Calculated properties

We ran DFT-r2SCAN on an O atom (bonded to 3 Zn; 3.44 Å from the defect) at an O vacancy (charge +2; the missing O was bonded to 1 In, 1 Ga and 1 Zn; nearest metals In at 1.8 Å, Zn at 2.1 Å, Ga at 2.5 Å, Zn at 2.8 Å and Zn at 3.1 Å) in a-InGaZnO4 at a low density of 5.24 g/cm³ (remark: not checked against measurements; a learned potential made the glass; includes a lasting rearrangement of the glass; without the cell's charged background, about 0.2 eV higher per unit of positive charge; with the core hole its sign may differ) and found that its O 1s binding energy shift without final-state effects, relative to the O average in the defect-free film is -0.20 eV and its O 1s binding energy shift without final-state effects, relative to the same atom in the absence of the defect is 0.47 eV.